Calculated properties

1. CrVO4-type TiPO₄ [#63]: r2SCAN+U electron density of states mass 4.1 m_e, effective density of conduction states at 300 K 2e+20 per cm³, distance to the next conduction band of its spin 0.00 eV, hole mass 9.9 m_e, hole density of states mass 20 m_e, effective density of valence states at 300 K 2.2e+21 per cm³
2. MgCo₃P₄O₁₄ [#14]: r2SCAN+U electron density of states mass 24 m_e, effective density of conduction states at 300 K 3e+21 per cm³, distance to the next conduction band of its spin 0.40 eV, hole density of states mass 18 m_e, effective density of valence states at 300 K 1.9e+21 per cm³, distance to the next valence band of its spin 0.06 eV
3. Tl₃I₂Br [#71]: r2SCAN+rVV10 electron density of states mass 0.78 m_e, effective density of conduction states at 300 K 1.7e+19 per cm³, distance to the next conduction band 0.91 eV, hole mass 0.41 m_e, hole density of states mass 0.82 m_e, effective density of valence states at 300 K 1.9e+19 per cm³
4. TlPrTe2 [R-3m]: r2SCAN+rVV10 electron density of states mass 2.0 m_e, effective density of conduction states at 300 K 6.9e+19 per cm³, distance to the next conduction band 0.98 eV, hole mass 0.23 m_e, hole density of states mass 0.22 m_e, effective density of valence states at 300 K 2.5e+18 per cm³
5. SnZrSi₂O₇ [#5]: DFT (r2SCAN) electron density of states mass 1.7 m_e, effective density of conduction states at 300 K 5.7e+19 per cm³, distance to the next conduction band 0.26 eV, hole mass 2.4 m_e, hole density of states mass 3.8 m_e, effective density of valence states at 300 K 1.9e+20 per cm³
6. RaCO3 [Pnma]: DFT (r2SCAN) electron density of states mass 0.95 m_e, effective density of conduction states at 300 K 2.3e+19 per cm³, distance to the next conduction band 0.05 eV, hole mass 3.8 m_e, hole density of states mass 5.0 m_e, effective density of valence states at 300 K 2.8e+20 per cm³
7. Ag₃PSe₄ [#218]: DFT (r2SCAN) electron density of states mass 0.16 m_e, effective density of conduction states at 300 K 1.6e+18 per cm³, distance to the next conduction band 0.36 eV, hole mass 0.67 m_e, hole density of states mass 1.3 m_e, effective density of valence states at 300 K 3.7e+19 per cm³
8. CaCoS₂O₈ [#12]: r2SCAN+U electron density of states mass 36 m_e, effective density of conduction states at 300 K 5.5e+21 per cm³, distance to the next conduction band of its spin 0.97 eV, hole mass 28 m_e, hole density of states mass 14 m_e, effective density of valence states at 300 K 1.2e+21 per cm³
9. Tutton salt Tl₂Ni(SeO₄)₂·6H₂O: r2SCAN+U electron density of states mass 0.77 m_e, effective density of conduction states at 300 K 1.7e+19 per cm³, distance to the next conduction band of its spin 0.07 eV, distance to the conduction bottom of the other spin 0.04 eV, hole mass 5.0 m_e, hole density of states mass 3.3 m_e
10. C₃₀H₄₀N₂O₂S₄ [#2]: r2SCAN+rVV10 electron density of states mass 3.9 m_e, effective density of conduction states at 300 K 1.9e+20 per cm³, distance to the next conduction band 1.24 eV, hole mass 6.9 m_e, hole density of states mass 8.7 m_e, effective density of valence states at 300 K 6.5e+20 per cm³
11. AuRbBr₆ [#2]: r2SCAN+rVV10 electron density of states mass 2.4 m_e, effective density of conduction states at 300 K 9.4e+19 per cm³, distance to the next conduction band 0.91 eV, hole mass 2.1 m_e, hole density of states mass 2.0 m_e, effective density of valence states at 300 K 7.2e+19 per cm³
12. PtNa₂F₆ [#150]: DFT (r2SCAN) electron density of states mass 28 m_e, effective density of conduction states at 300 K 3.6e+21 per cm³, distance to the next conduction band 0.00 eV, hole mass 19 m_e, hole density of states mass 14 m_e, effective density of valence states at 300 K 1.3e+21 per cm³